First-principles data

When rhombohedral BaSr4O5 in R-3m, No. 166 is calculated with r²SCAN+U, the bulk elastic modulus is 89 GPa. We ran DFT (r2SCAN) on interstitial Ne in Cu7Si in Fm-3m and found that its relaxation volume Ω_rel of an interstitial neon atom is 24.6 Å3 and its change in total magnetization of the cell upon insertion of one Ne atom is 0.00 Bohr magnetons. We ran r²SCAN+rVV10 on rhombohedral BaAl2Sb2O7 in R32, No. 155 and found that its bulk elastic modulus is 64 GPa. When Zr2Se in P63/mmc is calculated with DFT (r2SCAN), the formation enthalpy is -1.02 eV per atom.